Simulation summary

Compound & Symmetry & Method & Bulk modulus [GPa] \\
\hline
Co₅CuAl₄ & #123 & PET-OMat-S (machine-learned potential) & 174 \\
Cu₃PS₄ & #215 & PET-OMAD-S (machine-learned potential) & 94 \\
LuNi2TaO6 & R3 & CAM-B3LYP & 182 \\
Sr₄Pt₃P & #25 & DFT-r2SCAN & 51 \\
WCu2Al & P4/mmm & DFT-PBEsol & 191 \\
Cd3HgS3Se & Amm2 & DFT-r2SCAN & 58 \\
InPtSi & #62 & MACE-MPA-0 (machine-learned potential) & 108 \\
Sr2CaNBi & P4/mmm & DFT-PBEsol & 51 \\
CaTl₂I₄ & #12 & DFT (LDA) & 17 \\
Ca₈Pd & #225 & HISS & 19 \\
Ba₃Ag₂Sb₄ & #12 & PET-MAD-S 1.6 (machine-learned potential) & 39 \\
Mn₃VRh₄ & #229 & DFT-PBEsol & 211 \\